{"compound": "monoclinic Ta2WSeS5", "space_group": "Cm", "method": "r2SCAN+rVV10", "bare Drude plasma energy [eV]": 2.82, "lowest unscreened intraband plasma energy over electric-field directions [eV]": 0.43, "energy of the lowest plasmon mode [eV]": 1.12, "width of the transparency window above the plasmon [eV]": 1.04, "αs (opaque sample) [%]": 69, "visible light transmittance of a 10 nm film [%]": 71}
{"compound": "hexagonal CaMgCu", "space_group": "P-62m", "method": "r²SCAN", "bare Drude plasma energy [eV]": 4.73, "lowest unscreened intraband plasma energy over electric-field directions [eV]": 4.54, "energy of the lowest plasmon mode [eV]": 10.55, "localized surface plasmon resonance quality factor −ε1/ε2 at 633 nm": 2.0, "αs (opaque sample) [%]": 22, "visible light transmittance of a 10 nm film [%]": 45}
{"compound": "orthorhombic Zr3Rh2PdZnIn2", "space_group": "Amm2", "method": "r²SCAN", "bare Drude plasma energy [eV]": 3.04, "lowest unscreened intraband plasma energy over electric-field directions [eV]": 2.09, "energy of the lowest plasmon mode [eV]": 12.93, "αs (opaque sample) [%]": 44, "visible light transmittance of a 10 nm film [%]": 18, "width of the hyperbolic region [eV]": 0.00}
{"compound": "tetragonal Ca4Cd3In", "space_group": "I4/mmm", "method": "r²SCAN", "bare Drude plasma energy [eV]": 5.34, "lowest unscreened intraband plasma energy over electric-field directions [eV]": 5.20, "energy of the lowest plasmon mode [eV]": 10.17, "localized surface plasmon resonance quality factor −ε1/ε2 at 633 nm": 0.23, "αs (opaque sample) [%]": 32, "visible light transmittance of a 10 nm film [%]": 35}
{"compound": "orthorhombic CaPt2Ga5", "space_group": "Immm", "method": "r²SCAN", "bare Drude plasma energy [eV]": 5.22, "lowest unscreened intraband plasma energy over electric-field directions [eV]": 4.72, "energy of the lowest plasmon mode [eV]": 14.52, "localized surface plasmon resonance quality factor −ε1/ε2 at 633 nm": 0.27, "αs (opaque sample) [%]": 37, "visible light transmittance of a 10 nm film [%]": 20}
{"compound": "monoclinic V11CrB8", "space_group": "P2/m", "method": "r²SCAN", "bare Drude plasma energy [eV]": 3.51, "lowest unscreened intraband plasma energy over electric-field directions [eV]": 2.95, "energy of the lowest plasmon mode [eV]": 12.70, "αs (opaque sample) [%]": 42, "visible light transmittance of a 10 nm film [%]": 20, "width of the hyperbolic region [eV]": 0.00}
{"compound": "Ca4In2Ga", "space_group": "R-3m", "method": "r²SCAN", "bare Drude plasma energy [eV]": 2.65, "lowest unscreened intraband plasma energy over electric-field directions [eV]": 2.32, "energy of the lowest plasmon mode [eV]": 10.27, "localized surface plasmon resonance quality factor −ε1/ε2 at 633 nm": 0.65, "αs (opaque sample) [%]": 38, "visible light transmittance of a 10 nm film [%]": 35}
{"compound": "ZrAg3", "space_group": "Pmmn", "method": "r²SCAN", "bare Drude plasma energy [eV]": 3.81, "lowest unscreened intraband plasma energy over electric-field directions [eV]": 3.27, "energy of the lowest plasmon mode [eV]": 10.31, "localized surface plasmon resonance quality factor −ε1/ε2 at 633 nm": 0.08, "αs (opaque sample) [%]": 44, "visible light transmittance of a 10 nm film [%]": 29}